When one He atom in low-density amorphous SiO2 (one amorphous cell, at the diffusion path's bottleneck, nearest atom 2.83 Å from its center in the gas-free matrix, minimum penetrant–matrix distance He–O 2.85 Å) is calculated with transition-state theory on r²SCAN+rVV10 (remark: not checked against measurements; the glass is a bond-switching model; may be far too high, as there is hardly a barrier; what the saddle joins is unconfirmed; uncertain by an order of magnitude or more; a real film may be far more permeable), the common logarithm of that cell's permeation coefficient in mol/(m s Pa) for a dilute gas at 25 °C is -12.0, the common logarithm of that cell's permeation coefficient in mol/(m s Pa) for a dilute gas at 200 °C is -12.1, the common logarithm of that cell's permeation coefficient in mol/(m s Pa) for a dilute gas at 400 °C is -12.0 and the common logarithm of that cell's permeation coefficient in mol/(m s Pa) for a dilute gas at 900 °C is -12.0. When a full inhibitor layer of (tert-butyl)(dimethylamino)dimethylsilane (bound by SiMe2(tBu)(NMe2) + H* → SiC6H15* + C2H7N) on a-HfO2 (6.7 OH/nm²) (1.19 nm² surface unit cell, packing density 1.7 molecules/nm²) is calculated with r²SCAN+rVV10 (remark: this method missed its lab check on layers' densities and losses; one patch of a glass that a learned potential made; this layer may not form), the mean energy of reaction per molecule is -1.16 eV and the reaction energy of re-inserting the least stable molecule into the layer is -1.22 eV. When the product complex of the gas-phase reaction CH3CH2SH + Si(OCH3)(OSiH3)3 → CH3OH + Si(OSiH3)3(SCH2CH3) (singlet; second reactant: a molecular model of a methoxy group; surface modeled: silica) is calculated with ωB97X-D3(BJ), the distance between the H and S atoms whose bond is broken in the reaction is 2.45 Å, the MBO(H–S) for the bond broken during the reaction is 0.07, the distance between the Si and O atoms whose bond is broken in the reaction is 3.11 Å, the MBO(Si–O) for the bond broken during the reaction is 0.03, the r_H–O (bond formed during the reaction) is 0.97 Å and the Mayer bond order (MBO) of the H–O bond created during the reaction is 0.93. We ran harmonic transition-state theory on RPBE//rev-vdW-DF2 on the reaction Ru(PhEt)(chd)* + O* → Ru(chd)* + cyclo[C(CH2CH3)CH(O)CHCHCHCH]* on Ru(10-15) (PhEt: ethylbenzene, chd: 1,3-cyclohexadiene) (remark: the saddle is only one stage's, and another may be higher; the barrier may be far too high, as the path may not begin at the reactant's lowest pose; the path may not begin at the reactant's pose; DFT didn't follow the whole path) and found that its log10(k_rev/s⁻¹) at 300 °C, per site at unit coverages is -0.6. We ran HSE06 on r²SCAN geometries on an O atom (bonded to 3 In and 1 Zn at 2.06 to 2.30 Å) (the higher in coupling of 2 such) in amorphous InGaZnO4 (cooled at 270 K/ps) (defect-free, quenched sample 4) (remark: such values missed their lab check; a learned potential made the glass) and found that its NQCC C_Q for ¹⁷O is 2.00 MHz. When the aqueous cleavage of the Si-O bond of Si(CH3)3-OSi(OH)3 (a cluster model of a silylated oxide or low-k film) by OH⁻ with N(CH3)4⁺ (explicit solvation by 3 extra waters, 1 molar etchant in preassociated form, associative channel) is calculated with r²SCAN-D4/SMD//B3LYP-D4 (remark: this method missed its lab check; the change with temperature is unreliable), the per-bond log10 TST rate (rate in s⁻¹) for 1 M preassociated etchant at T = 80 °C is -0.4. When interstitial nitrogen (N(i)) diffusion in Si (path: the lowest for long-range travel, charge -1) is calculated with HSE06 (remark: the same calculation in r2SCAN missed its lab check), the lowest principal value of the elastic dipole difference, saddle point minus orientation-averaged ground state (positive = expansive) is -18.4 eV, the middle principal value of the elastic dipole difference between the transition state and the orientational average of the ground state, positive for expansion is -4.0 eV and the max. principal value of the migration dipole tensor, transition state minus orientational average of the ground state (> 0 for expansion) is 7.3 eV. When the gas-phase reaction e + WO2F → WO2 + F⁺ + 2e is calculated with ωB97M-V//ωB97X-D3(BJ) (remark: not checked against measurements; spin-contaminated), the thermochemical threshold E_th(0 K) is 23.68 eV. We ran LAK + Boltzmann transport on D513 Cu2Al3(11-20) under a thin melt-quenched TiN layer (layer areal density 44 atoms/nm², average of 2 samples, 142 Å² in-plane cell) (remark: the same calculation in r2SCAN missed its lab check on pure metals; a learned potential made the layer; so thin a layer can crystallize, which makes the result depend on the cell; a wider cell would probably scatter more) and found that its 1 - p (0 for a specular surface) is 0.829, its excess resistivity × film thickness per surface, thick-film limit, mean over current directions is 23.56 μΩ cm nm, its (ρ − ρ_bulk)·d per surface of a thick film, current parallel to [0001] is 28.13 μΩ cm nm and its (ρ − ρ_bulk)·d per surface of a thick film, current parallel to [1-100] is 18.97 μΩ cm nm. When CH3CH2C(O)CCHC adsorbed on the Mo(110) surface is calculated with optB88-vdW//rev-vdW-DF2 (remark: the same calculation in rev-vdW-DF2 missed its lab check), the energy of formation from CH4(g), H2O(g) and H2(g) is 3.86 eV. We ran rev-vdW-DF2 on O* + NH2* → OH* + NH* on Si-terminated C54-structured TiSi2(111) (remark: the surface itself rearranges) and found that its TS N···H distance (bond cleavage) is 1.31 Å, its d(H–O) at the transition state for the incipient bond is 1.23 Å, its magnitude of the imaginary vibrational wavenumber at the saddle point, slab kept rigid is 1102 cm-1, its net charge on the adsorbate at the saddle point (Bader partitioning) is -2.19 e and its ΔE_ZPE‡ for the forward reaction is -0.15 eV. We ran CCSD(T)//ωB97X-D3(BJ) on the gas-phase dissociative electron attachment e⁻ + SnMe3Cl → SnMe3 + Cl⁻ (remark: not checked against measurements) and found that its thermochemical threshold E_th(0 K) is 0.75 eV. When an isolated pair of neutral Al and Y atoms (lowest electronic state found, relative to the separate atoms) is calculated with scalar-relativistic CCSD(T) (remark: not checked against measurements), the interaction potential at an internuclear distance of 0.6 Å is 584.5 eV, the interaction potential at an internuclear distance of 0.7 Å is 351.3 eV, the interaction potential at an internuclear distance of 0.8 Å is 228.0 eV, the interaction potential at an internuclear distance of 0.9 Å is 156.1 eV, the interaction potential at an internuclear distance of 1 Å is 108.0 eV and the interaction potential at an internuclear distance of 1.1 Å is 74.54 eV. We ran r²SCAN+rVV10//rev-vdW-DF2 on the reaction ScHCp2* + H* → ScCp2* + H2* on Al/Sc-terminated Al3Sc(111) (remark: the same calculation in rev-vdW-DF2 missed its lab check; only an estimate, as no saddle converged) and found that its activation barrier with respect to the separately adsorbed reactants is 1.30 eV. We ran r2SCAN on the helium interstitial in CuAl2 in I4/mcm (helium in its most stable position, adjacent to 2 Al, with off-site displacement of host Al) and found that its smallest ħω of the three localized He modes in a rigid host lattice is 44 meV, its second-lowest of the three local vibrational mode energies of He (host atoms fixed) is 49 meV and its highest vibrational mode energy ħω of He (host atoms fixed) is 53 meV. When the gas-phase reaction Mo(N(CH3)2)4 → Mo(CH3NCH2)(N(CH3)2)2 + HN(CH3)2 is calculated with CCSD(T)//PBE0-D3(BJ) (remark: the same calculation in ωB97M-V missed its lab check on main-group barriers; the products need a change of spin), the single-step activation enthalpy at 298 K is 169.8 kJ mol⁻¹. When a substitutional lanthanum impurity at the gallium site in CuAu-I Ga0.5Al0.5As (atomically ordered alloy) is calculated with DD-RSH-CAM (remark: this charge state isn't settled), the d_NN(La–As) at q = +1 is 2.82 Å, the off-center displacement of La (charge state +1) is 0.84 Å, the d_NN(La–As) at q = 0 is 2.83 Å and the off-center displacement of La (charge state 0) is 0.11 Å. When the transition state of the gas-phase silylation Mo((CH3)3CN)2(N(CH3)2)2 + Si2H6 → Mo((CH3)3CN)2(N(CH3)2)(SiH3) + SiH3N(CH3)2 (singlet path) is calculated with ωB97X-D3(BJ), the interatomic distance R(Mo-N) of the cleaving bond is 2.19 Å, the Mo-N Mayer bond order (breaking bond) is 0.41, the Si–Si distance of the bond being broken is 2.53 Å, the breaking-bond Si-Si bond order (Mayer) is 0.62, the distance between the Mo and Si atoms of the bond being made is 2.79 Å and the MBO of the forming Mo–Si bond is 0.51. When SiH3CH2CHCH2 adsorbed on Ni/Si-terminated NiSi(010) (axes b < a < c) is calculated with rev-vdW-DF2, the vibrational zero-point energy change accompanying adsorption is 0.01 eV, the adsorbate net charge from Bader charge analysis is -1.19 e, the change in work function due to adsorption of one adsorbate per 1.16 nm² is -0.51 eV and the highest adsorbate normal-mode frequency (harmonic approximation) is 2988 cm-1. When the carbon interstitial in rutile SnO2 in P42/mnm (lowest-energy state along the hop path) is calculated with HSE06 (remark: a rival form or path lies close; not checked against measurements), the defect relaxation volume in charge state +4 at E_F = E_VBM is 9.1 Å^3 and the relaxation volume (charge state +4, electron reservoir at the CBM) is 44.3 Å^3. We ran ωB97M-V//ωB97X-D3(BJ) on the gas-phase dissociative ionization e⁻ + SiI(NMe2)2 → SiI(NMe2)⁺ + NMe2 + 2 e⁻ (remark: not checked against measurements) and found that its thermochemical threshold E_th(0 K) is 10.20 eV. We ran r²SCAN+rVV10 on a shorted MIM capacitor with a wurtzite Al0.67Sc0.33N(0001) dielectric and Pd(111) electrodes (8 cation planes thick, ordered alloy with zigzag chains of the rarer cation, fcc Pd strained to fit the film, abrupt single-domain model, at the interface that the polarization points toward) (remark: not checked against measurements) and found that its interfacial Al–Pd contact density (Al in the film, Pd in the electrode) is 14.5 per nm², its shortest contact distance between film Al and electrode Pd atoms is 2.52 Å, its mean contact distance between the film's aluminum and the electrode's palladium atoms is 2.65 Å, its interfacial Sc–Pd contact density (Sc in the film, Pd in the electrode) is 14.5 per nm², its shortest contact distance between film Sc and electrode Pd atoms is 2.52 Å and its mean contact distance between the film's scandium and the electrode's palladium atoms is 3.11 Å. We ran PBE0-D3(BJ)//ωB97X-D3(BJ) on HfF4⁻ formation from gaseous HfF4(CO) by electron-induced dipolar dissociation with loss of CO⁺ (remark: not checked against measurements) and found that its thermochemical threshold E_th(0 K) is 13.86 eV. When a pair made of a substitutional boron impurity at the silicon site and a substitutional fluorine impurity at the carbon site in 4H-SiC (4H polytype, charge +2, on the Si site with 4 C at 1.88 to 1.89 Å and the C site with 4 Si at 1.88 to 1.90 Å, atom: F with 3 Si at 1.93 to 2.33 Å, part of the defect) is calculated with r²SCAN ΔSCF (remark: such values missed their lab check, which had only other elements), the F 1s binding energy minus that of fluorine substituting for carbon in charge state +1 is 0.58 eV, the initial-state F 1s binding-energy shift with respect to the F_C defect with charge +1 is 0.89 eV and the final-state component of the F 1s CLS (vs. F_C with q = +1) is -0.31 eV.